{"formula": "monoclinic hafnium oxide", "case": "Ta substituting for Hf adjacent to Sr substituting for Hf, charge -2, spin 1/2, about C1 symmetry, nucleus: Hf with 7 O at 2.07 to 2.26 Å, 3.41 Å from the atom with the most spin", "xc": "r2SCAN on HSE06 geometries", "atomic spin population (Voronoi partitioning) [electrons]": 0.013}
{"formula": "C-type yttrium oxide", "case": "Si substituting for Y, +2 charge state, C1 symmetry, close to C2", "xc": "HSE06 at r2SCAN's lattice", "average Si–O bond length over 4 bonds to the defect Si [angstrom]": 1.681}
{"formula": "low-cristobalite SiO2(101) (single-silanol coverage: 4.9 nm⁻²)", "case": "band of the Si-O stretch of OH bonded to Si (2 modes per cell) at the reacting site after the step Ge-O-H* + Hf(NMe2)4 → Ge-O-Hf(NMe2)3* + HNMe2 (earlier: GeCl4 binds at O-H and loses Cl as HCl, then H2O replaces the grafted group's Cl with OH, releasing HCl (three times)), A_cell = 1.6 nm²", "xc": "r2SCAN+rVV10", "remark": "the product may have lower forms", "mean bond length ⟨r⟩ of the stretching bonds [angstrom]": 1.619, "Cartesian interatomic force constant along the bond [eV/Å²]": 27.4, "relative weight of the specified vibration in the band [%]": 69}
{"formula": "oxygen vacancy in amorphous InGaZnO4 (cooling rate 270 K/ps)", "case": "number of atoms: 168, sample index: 2", "xc": "HSE06 + transition-state theory with r2SCAN prefactors", "remark": "a learned potential made the glass; not checked against measurements; corrected for the glass's own relaxation", "log10 of the Arrhenius prefactor of the diffusivity in cm²/s for charge +2 between 100 and 400 °C": 1.2}
{"formula": "β-Si3N4 (0001) face with 6.0 F/nm² plus 6.0 NH/nm²", "case": "recoil ejection of H from the surface, kick 50° from the outward normal at a random open azimuth to the H atom, which has 1 H-N bond to the surface and lies 0.45 Å below the highest atom, 1.50 nm² cell at 0 K", "xc": "r2SCAN molecular dynamics", "remark": "not checked against measurements; from the kinematics of one elastic head-on hit from behind, so not a sputtering threshold", "min. He ion impact energy for threshold recoil [eV]": 11.8, "min. Ne ion impact energy for threshold recoil [eV]": 41.7, "min. Ar ion impact energy for threshold recoil [eV]": 78.7, "min. Kr ion impact energy for threshold recoil [eV]": 161, "min. Xe ion impact energy for threshold recoil [eV]": 250, "minimum electron kinetic energy needed to reach the recoil threshold [keV]": 3.46}
{"formula": "gaseous Co2(C8H17N2)4 (C8H17N2 has SMILES CC[N-]C(C)=NC(C)(C)C)", "case": "from the crystal with space group P21/c, 4 formula units per primitive cell", "xc": "r2SCAN on an unrelaxed geometry taken from a crystal", "energy of the broken-symmetry S = 0 state relative to the S = 3 state [kJ/mol]": 0.0, "energy of the S = 2 state relative to the S = 3 state [kJ/mol]": 83, "energy of the broken-symmetry S = 1 state relative to the S = 3 state [kJ/mol]": 86.0, "energy of the S = 4 state relative to the S = 3 state [kJ/mol]": 313, "energy of the S = 0 state relative to the S = 3 state [kJ/mol]": 411, "energy of the S = 5 state relative to the S = 3 state [kJ/mol]": 649}
{"formula": "a single Sn adatom on Zr(0001)", "xc": "DFT-PBEsol", "minimum adatom–Zr distance in the ground-state adsorption geometry [angstrom]": 2.92, "adatom height at the lowest-energy site, relative to the outermost atom of the clean surface [angstrom]": 2.27, "abs(μ_spin) on the adatom (Hirshfeld, lowest site) [μB]": 0.00}
{"formula": "free-standing (-111) slab of monoclinic (P21/c) HfO2 with 6 cation layers", "case": "bare, defects per 44 Å²: 1 Be on Hf and 1 V_O, dopant position: cation layer 2 (surface = 1)", "xc": "one-shot HSE06 on r2SCAN+rVV10 orbitals and geometries", "remark": "not checked against measurements; includes a move of the O vacancy to the surface; the k-mesh can miss a band edge", "electron affinity E_ea of the film face nearer the dopant atoms [eV]": 1.84}